compound & space group & system & method & remark & electron band mass [m_0] \\
\hline
CdZn3S2Se2 & Cmm2 & +2.4% biaxial (100) strain at constant perpendicular cell length & PBEsol & - & 0.10 \\
MgHf2O5 & Cmcm & - & PBE & - & 0.49 \\
Na2MoO4 & Fd-3m & -1% uniaxial strain along [001] & rev-vdW-DF2 & doubtful & 4.51 \\
InGaAlP3 & Cm & +1.6% biaxial strain in the (100) plane, other dimensions held & PBEsol & - & 0.11 \\
Pb2ZrTiO6 & Imm2 & +1.5% shear, axes [001] and [010] & r2SCAN & - & 1.01 \\
CaSO4 & F-43m & -2% [111] uniaxial strain & PBE & - & 0.70 \\
CSnO4 & C2 & - & mBJ & - & 0.57 \\
Mg2SnSiO6 & Cm & in the unit cell of Mg2SiGeO6 & vdW-DF-cx & - & 0.37 \\
HfZr3S8 & P-43m & - & LDA & - & 0.31 \\
GaAl3B2As6 & Cm & ε_biax = -0.5% in the (001) plane & rSCAN & - & 0.24 \\
Mo4Se4TeS3 & Cm & - & r²SCAN+D3(BJ)-ATM & doubtful & 0.58 \\
Mg4As2O9 & P-3c1 & -3.6% biaxial strain in the (0001) plane, other dimensions held & PBE & - & 0.42 \\